Calculations on an O atom (bonded to 1 In, 1 Ga and 1 Zn at 1.82 to 2.12 Å) in amorphous InGaZnO4 of low density (5.53 g/cm³) (defect-free, quenched sample 1) with r2SCAN with semicore states (remark: such values missed their lab check; a learned potential made the glass) yield a C_Q(¹⁷O) of 4.89 MHz.